{"formula": "MgO₅Ti₂", "sg": "C2/c", "xc": "r2SCAN", "occupation n_3d per Ti atom": 1.9, "Ti 3d-band center vs. VBM (occupied states) [eV]": -3.13, "occupation n_2p per O atom": 5.0, "O 2p-band center vs. VBM (occupied states) [eV]": -2.27}
{"formula": "CsF₆MnPu", "sg": "P312", "xc": "r²SCAN+U", "occupation n_5f per Pu atom": 5.2, "Pu 5f-band center vs. VBM (occupied states) [eV]": -0.46, "occupation n_2p per F atom": 5.6, "F 2p-band center vs. VBM (occupied states) [eV]": -5.20}
{"formula": "Au₂Ba₆PtS", "sg": "R3", "xc": "r2SCAN", "occupation n_5p per Ba atom": 6.0, "band center ε_5p − EF of occupied Ba states [eV]": -14.30, "occupation n_5d per Pt atom": 9.6, "band center ε_5d − EF of occupied Pt states [eV]": -2.84, "occupation n_5d per Au atom": 9.8, "band center ε_5d − EF of occupied Au states [eV]": -4.66}
{"formula": "CuTa₂V₃", "sg": "P6₃/mmc", "xc": "r2SCAN", "occupation n_5d per Ta atom": 4.1, "band center ε_5d − EF of occupied Ta states [eV]": -1.91, "occupation n_3d per V atom": 4.0, "band center ε_3d − EF of occupied V states [eV]": -1.62, "occupation n_3d per Cu atom": 9.5, "band center ε_3d − EF of occupied Cu states [eV]": -3.91}
{"formula": "CeLaNa₂Sn₂", "sg": "P6̄m2", "xc": "r2SCAN", "occupation n_5d per La atom": 2.2, "band center ε_5d − EF of occupied La states [eV]": -1.65, "occupation n_4f per La atom": 0.1, "band center ε_4f − EF of occupied La states [eV]": -1.06, "occupation n_5d per Ce atom": 2.1, "band center ε_5d − EF of occupied Ce states [eV]": -1.58}
{"formula": "RhSbSc", "sg": "Pnma", "xc": "r2SCAN", "occupation n_5p per Sb atom": 3.6, "band center ε_5p − EF of occupied Sb states [eV]": -3.96}
{"formula": "As₂C₂TiV₃", "sg": "P3m1", "xc": "r2SCAN", "occupation n_4s per As atom": 1.6, "band center ε_4s − EF of occupied As states [eV]": -11.87, "occupation n_4p per As atom": 3.7, "band center ε_4p − EF of occupied As states [eV]": -4.10}
{"formula": "IrO₃Sr₂", "sg": "Immm", "xc": "r2SCAN", "occupation n_5d per Ir atom": 7.4, "band center ε_5d − EF of occupied Ir states [eV]": -2.81, "occupation n_2p per O atom": 5.2, "band center ε_2p − EF of occupied O states [eV]": -4.50}
{"formula": "GaMgY", "sg": "P6̄2m", "xc": "r2SCAN", "occupation n_4d per Y atom": 2.1, "band center ε_4d − EF of occupied Y states [eV]": -1.94, "occupation n_4s per Ga atom": 1.3, "band center ε_4s − EF of occupied Ga states [eV]": -6.54, "occupation n_4p per Ga atom": 3.1, "band center ε_4p − EF of occupied Ga states [eV]": -1.98}
{"formula": "Cu₃Pt₅", "sg": "P1", "xc": "r2SCAN", "occupation n_5d per Pt atom": 9.0, "band center ε_5d − EF of occupied Pt states [eV]": -3.38, "occupation n_3d per Cu atom": 9.7, "band center ε_3d − EF of occupied Cu states [eV]": -2.36}
{"formula": "Cu₇Ga₃La₂", "sg": "P2/m", "xc": "r2SCAN", "occupation n_4s per Ga atom": 1.2, "band center ε_4s − EF of occupied Ga states [eV]": -6.69, "occupation n_4p per Ga atom": 2.6, "band center ε_4p − EF of occupied Ga states [eV]": -3.12}
{"formula": "Sc5Ga2Bi", "sg": "I4/mcm", "xc": "r2SCAN", "occupation n_3d per Sc atom": 1.8, "band center ε_3d − EF of occupied Sc states [eV]": -1.43, "occupation n_4s per Ga atom": 1.2, "band center ε_4s − EF of occupied Ga states [eV]": -6.49, "occupation n_4p per Ga atom": 2.8, "band center ε_4p − EF of occupied Ga states [eV]": -1.98}
{"formula": "PSe₄SrTl", "sg": "P2₁/m", "xc": "r²SCAN+rVV10", "occupation n_6s per Tl atom": 1.9, "Tl 6s-band center vs. VBM (occupied states) [eV]": -4.06, "occupation n_6p per Tl atom": 1.0, "occupation n_3p per P atom": 3.0, "occupation n_4p per Se atom": 4.6, "Se 4p-band center vs. VBM (occupied states) [eV]": -1.86}
{"formula": "BV", "sg": "I4₁/amd", "xc": "r2SCAN", "occupation n_3d per V atom": 3.9, "band center ε_3d − EF of occupied V states [eV]": -2.54, "occupation n_2p per B atom": 2.6, "band center ε_2p − EF of occupied B states [eV]": -4.59}
{"formula": "Au₄Bi₂InSb", "sg": "I4/mmm", "xc": "r²SCAN+rVV10", "occupation n_6s per Bi atom": 1.9, "band center ε_6s − EF of occupied Bi states [eV]": -11.01, "occupation n_6p per Bi atom": 3.2, "band center ε_6p − EF of occupied Bi states [eV]": -3.39, "occupation n_5s per Sb atom": 1.9, "band center ε_5s − EF of occupied Sb states [eV]": -9.19}
{"formula": "InPd₄SnY₂", "sg": "P3̄m1", "xc": "r2SCAN", "occupation n_4d per Y atom": 1.9, "band center ε_4d − EF of occupied Y states [eV]": -2.50, "occupation n_4d per Pd atom": 9.3, "band center ε_4d − EF of occupied Pd states [eV]": -3.23, "occupation n_5s per In atom": 1.2, "band center ε_5s − EF of occupied In states [eV]": -6.02}
{"formula": "GeMgO₅Si", "sg": "C2/c", "xc": "r2SCAN", "occupation n_2p per O atom": 5.2, "O 2p-band center vs. VBM (occupied states) [eV]": -2.89}
{"formula": "Zr6In2Al", "sg": "P-62m", "xc": "r2SCAN", "occupation n_3p per Al atom": 2.4, "band center ε_3p − EF of occupied Al states [eV]": -1.79}
{"formula": "AgBiF₅K", "sg": "C2/c", "xc": "r2SCAN", "occupation n_6p per Bi atom": 1.0, "Bi 6p-band center vs. VBM (occupied states) [eV]": -4.89, "occupation n_2p per F atom": 5.7, "F 2p-band center vs. VBM (occupied states) [eV]": -3.56}
{"formula": "As₂AuSb", "sg": "C2/m", "xc": "r2SCAN", "occupation n_4s per As atom": 1.8, "band center ε_4s − EF of occupied As states [eV]": -11.14, "occupation n_4p per As atom": 3.3, "band center ε_4p − EF of occupied As states [eV]": -3.94}
{"formula": "AlNbNi₄", "sg": "C2/m", "xc": "r2SCAN", "occupation n_4d per Nb atom": 4.4, "band center ε_4d − EF of occupied Nb states [eV]": -3.08, "occupation n_3d per Ni atom": 8.9, "band center ε_3d − EF of occupied Ni states [eV]": -1.93, "occupation n_3p per Al atom": 2.6, "band center ε_3p − EF of occupied Al states [eV]": -3.76}
{"formula": "GeHf₂Rh₅", "sg": "Pbam", "xc": "r2SCAN", "occupation n_5d per Hf atom": 2.8, "band center ε_5d − EF of occupied Hf states [eV]": -3.32, "occupation n_4d per Rh atom": 8.3, "band center ε_4d − EF of occupied Rh states [eV]": -2.79, "occupation n_4s per Ge atom": 1.3, "band center ε_4s − EF of occupied Ge states [eV]": -9.84}
{"formula": "KNb2Cl11", "sg": "P-1", "xc": "r²SCAN+rVV10", "occupation n_3p per K atom": 6.0, "K 3p-band center vs. VBM (occupied states) [eV]": -11.51, "occupation n_4d per Nb atom": 3.5, "occupation n_3p per Cl atom": 5.3, "Cl 3p-band center vs. VBM (occupied states) [eV]": -1.71}
{"formula": "Pd3RhO6", "sg": "Cmmm", "xc": "r2SCAN", "occupation n_4d per Pd atom": 8.2, "band center ε_4d − EF of occupied Pd states [eV]": -3.62, "occupation n_4d per Rh atom": 7.3, "band center ε_4d − EF of occupied Rh states [eV]": -2.24, "occupation n_2p per O atom": 4.8, "band center ε_2p − EF of occupied O states [eV]": -4.80}
{"formula": "In3GaBr6", "sg": "Cmc21", "xc": "r²SCAN+rVV10", "occupation n_5s per In atom": 1.9, "In 5s-band center vs. VBM (occupied states) [eV]": -2.39, "occupation n_5p per In atom": 0.9, "occupation n_4s per Ga atom": 1.0, "Ga 4s-band center vs. VBM (occupied states) [eV]": -8.33, "occupation n_4p per Ga atom": 1.6}
{"formula": "C₆CrK₃N₆", "sg": "P2₁/c", "xc": "r2SCAN", "occupation n_3p per K atom": 6.0, "K 3p-band center vs. VBM (occupied states) [eV]": -11.36, "occupation n_3d per Cr atom": 4.6, "Cr 3d-band center vs. VBM (occupied states) [eV]": -1.50, "occupation n_2p per C atom": 2.5, "C 2p-band center vs. VBM (occupied states) [eV]": -2.58}
{"formula": "La5Ir2O12", "sg": "C2/m", "xc": "r2SCAN", "occupation n_5d per La atom": 1.1, "La 5d-band center vs. VBM (occupied states) [eV]": -3.41, "occupation n_4f per La atom": 0.2, "La 4f-band center vs. VBM (occupied states) [eV]": -2.51, "occupation n_5d per Ir atom": 6.5, "Ir 5d-band center vs. VBM (occupied states) [eV]": -3.96}
{"formula": "HfSrZn₄", "sg": "P6/mmm", "xc": "r2SCAN", "occupation n_5d per Hf atom": 4.0, "band center ε_5d − EF of occupied Hf states [eV]": -2.05, "occupation n_3d per Zn atom": 9.9, "band center ε_3d − EF of occupied Zn states [eV]": -7.37}
{"formula": "Ge₂RuZr₂", "sg": "C2/m", "xc": "r2SCAN", "occupation n_4p per Ge atom": 2.9, "band center ε_4p − EF of occupied Ge states [eV]": -3.54}
{"formula": "Ag₁₅Ba₂Sn₂", "sg": "R3̄m", "xc": "r2SCAN", "occupation n_5p per Ba atom": 6.0, "band center ε_5p − EF of occupied Ba states [eV]": -13.90, "occupation n_4d per Ag atom": 9.9, "band center ε_4d − EF of occupied Ag states [eV]": -4.78, "occupation n_5s per Sn atom": 1.7, "band center ε_5s − EF of occupied Sn states [eV]": -7.14}
{"formula": "BaInLa", "sg": "P4/nmm", "xc": "r2SCAN", "occupation n_5s per In atom": 1.4, "band center ε_5s − EF of occupied In states [eV]": -5.17, "occupation n_5p per In atom": 2.5, "band center ε_5p − EF of occupied In states [eV]": -1.17}
{"formula": "Ce₂Pd₂₁Si₆", "sg": "Fm3̄m", "xc": "r2SCAN", "occupation n_5d per Ce atom": 2.0, "band center ε_5d − EF of occupied Ce states [eV]": -3.06, "occupation n_4f per Ce atom": 1.2, "band center ε_4f − EF of occupied Ce states [eV]": -0.56, "occupation n_4d per Pd atom": 9.3, "band center ε_4d − EF of occupied Pd states [eV]": -3.15}